compound, system, method, remark, result
hydroxylated monoclinic ZrO2(-111) with 4.5 bridging OH nm⁻², "reaction Ru(PhEt)(Et-chd) → Ru(PhEt)* + Et-chd (Ru(PhEt)(Et-chd) = (1-ethyl-1,4-cyclohexadiene)(ethylbenzene)ruthenium), in-plane cell area 1.33 nm²", r2SCAN+rVV10, a structure isn't fully relaxed, length of the new Ru-O bond in the product 2.09 Å
Cu2O(100) with 5.6 bridging OH per nm² (a model of copper's native oxide), "reaction Ru(acac)2(CO)2 → Ru(acac)2(CO)* + CO (Ru(acac)2(CO)2 = bis(acetylacetonato)dicarbonylruthenium), 1.43 nm² cell", r2SCAN+rVV10, -, length of the new Ru-O bond in the product 2.13 Å
"amorphous WO3, OH coverage 4.1 nm⁻² (native WOx model)", "reaction Ru(tmm)(CO)3 → Ru(tmm)(CO)2* + CO (Ru(tmm)(CO)3 = tricarbonyl(trimethylenemethane)ruthenium), in-plane cell area 1.46 nm²", r2SCAN+rVV10, one patch of a glass that a learned potential made, length of the new Ru-O bond in the product 2.17 Å
amorphous Al2O3 with 7.2 OH per nm², "reaction Ru(dmbd)(CO)3 → Ru(dmbd)(CO)2* + CO (Ru(dmbd)(CO)3 = tricarbonyl(2,3-dimethylbutadiene)ruthenium), 1.11 nm² cell", r2SCAN+rVV10, one patch of a glass that a learned potential made; the slab has a lower form, length of the new Ru-O bond in the product 2.22 Å
"SiOCH model surface of methylated a-SiO2 (2.8 Si-CH3/nm², 1.4 OH/nm²)", "reaction O-H* + Ru(EtCp)(NC4H4) → O-Ru(NC4H4)* + EtCpH (Ru(EtCp)(NC4H4) = (ethylcyclopentadienyl)(pyrrolyl)ruthenium), in-plane cell area 1.45 nm²", r2SCAN+rVV10, one patch of a glass that a learned potential made; the slab may have a lower form, length of the new Ru-O bond in the product 1.91 Å
amorphous HfO2 with 6.7 OH per 100 Å² of surface, "reaction Ru(dmpd)2 → Ru(dmpd)* + dmpd* (Ru(dmpd)2 = bis(2,4-dimethylpentadienyl)ruthenium), in-plane cell area 1.19 nm²", r2SCAN+rVV10, one patch of a glass that a learned potential made; other bonds change too, length of the new Ru-O bond in the product 2.10 Å; length of the new C-Hf bond in the product 2.62 Å
TiN(111) + 1 ML O (next-layer N sites) + 1/3 ML H (on O), "reaction Ru(chd)(CO)3 → Ru(chd)(CO)2* + CO (Ru(chd)(CO)3 = tricarbonyl(1,3-cyclohexadiene)ruthenium), in-plane cell area 0.93 nm²", r2SCAN+rVV10, -, length of the new Ru-O bond in the product 2.35 Å